DFT results

Within r2SCAN+rVV10, K1 Se3 (C2) is found to have a number of 3p electrons per potassium atom in filled states of 6.0, a centroid of the occupied K 3p PDOS (E$_{VBM}$ = 0) of -14.02 eV, a number of 4p electrons per selenium atom in filled states of 4.3 and a centroid of the occupied Se 4p PDOS (E$_{VBM}$ = 0) of -3.08 eV.
Within r2SCAN, Al3 Cu1 Ni2 Zr3 (P-62m) is found to have a number of 4d electrons per zirconium atom in filled states of 3.1, a centre of gravity of the occupied Zr 4d states with respect to the Fermi energy of -2.42 eV, a number of 3d electrons per nickel atom in filled states of 8.8, a centre of gravity of the occupied Ni 3d states with respect to the Fermi energy of -2.42 eV, a number of 3d electrons per copper atom in filled states of 9.7 and a centre of gravity of the occupied Cu 3d states with respect to the Fermi energy of -4.31 eV.
Within r2SCAN+rVV10, K1 O8 Os2 (P-1) is found to have a number of 3p electrons per potassium atom in filled states of 6.0, a centre of gravity of the occupied K 3p states with respect to the Fermi energy of -13.44 eV, a number of 5d electrons per osmium atom in filled states of 4.7, a centre of gravity of the occupied Os 5d states with respect to the Fermi energy of -8.01 eV, a number of 2p electrons per oxygen atom in filled states of 4.6 and a centre of gravity of the occupied O 2p states with respect to the Fermi energy of -5.27 eV.
Within r2SCAN, Ba1 In1 Rh1 (P2$_1$3) is found to have a number of 5p electrons per indium atom in filled states of 2.2 and a centre of gravity of the occupied In 5p states with respect to the Fermi energy of -2.04 eV.
Ag2 Cl6 Ir1 Rb1 (R-3) was studied in r2SCAN+rVV10, where its number of 3p electrons per chlorine atom in filled states equals 5.5 and its centroid of the occupied Cl 3p PDOS (E$_{VBM}$ = 0) equals -3.34 eV.
Sc3Fe4Si4 (Immm) was studied in r2SCAN, where its number of 3d electrons per scandium atom in filled states equals 2.0, its centre of gravity of the occupied Sc 3d states with respect to the Fermi energy equals -2.17 eV, its number of 3d electrons per iron atom in filled states equals 6.8, its centre of gravity of the occupied Fe 3d states with respect to the Fermi energy equals -2.56 eV, its number of 3p electrons per silicon atom in filled states equals 3.3 and its centre of gravity of the occupied Si 3p states with respect to the Fermi energy equals -3.26 eV.
Within r2SCAN, Ga3 Sc4 Sn1 (Imm2) is found to have a number of 3d electrons per scandium atom in filled states of 1.8, a centre of gravity of the occupied Sc 3d states with respect to the Fermi energy of -1.47 eV, a number of 4s electrons per gallium atom in filled states of 1.2, a centre of gravity of the occupied Ga 4s states with respect to the Fermi energy of -6.37 eV, a number of 4p electrons per gallium atom in filled states of 2.6 and a centre of gravity of the occupied Ga 4p states with respect to the Fermi energy of -2.22 eV.
Within r2SCAN+U+rVV10, Cl6 Cr1 In4 (P4/mnc) is found to have a number of 5s electrons per indium atom in filled states of 1.8, a centroid of the occupied In 5s PDOS (E$_{VBM}$ = 0) of -2.93 eV, a number of 5p electrons per indium atom in filled states of 0.9, a number of 3d electrons per chromium atom in filled states of 4.6, a centroid of the occupied Cr 3d PDOS (E$_{VBM}$ = 0) of -2.08 eV and a number of 3p electrons per chlorine atom in filled states of 5.4.
C$_{11}$H$_{11}$N$_3$O$_2$S (P-1) was studied in r2SCAN+rVV10, where its number of 2p electrons per nitrogen atom in filled states equals 3.8, its centroid of the occupied N 2p PDOS (E$_{VBM}$ = 0) equals -4.27 eV, its number of 3p electrons per sulfur atom in filled states equals 1.5 and its centroid of the occupied S 3p PDOS (E$_{VBM}$ = 0) equals -7.21 eV.
Cu3 S2 Te1 (C2/m) was studied in r2SCAN, where its number of 3d electrons per copper atom in filled states equals 9.7, its centre of gravity of the occupied Cu 3d states with respect to the Fermi energy equals -2.63 eV, its number of 5s electrons per tellurium atom in filled states equals 1.8, its centre of gravity of the occupied Te 5s states with respect to the Fermi energy equals -11.72 eV, its number of 5p electrons per tellurium atom in filled states equals 4.2 and its centre of gravity of the occupied Te 5p states with respect to the Fermi energy equals -3.58 eV.
Te8 V5 (P-3m1) was studied in r2SCAN+rVV10, where its number of 3d electrons per vanadium atom in filled states equals 3.9, its centre of gravity of the occupied V 3d states with respect to the Fermi energy equals -1.66 eV, its number of 5s electrons per tellurium atom in filled states equals 1.8, its centre of gravity of the occupied Te 5s states with respect to the Fermi energy equals -11.30 eV, its number of 5p electrons per tellurium atom in filled states equals 4.4 and its centre of gravity of the occupied Te 5p states with respect to the Fermi energy equals -2.95 eV.
Mn2 O6 Sc1 Ta1 (P2$_1$/c) was studied in r2SCAN+U, where its number of 2p electrons per oxygen atom in filled states equals 5.1 and its centroid of the occupied O 2p PDOS (E$_{VBM}$ = 0) equals -3.14 eV.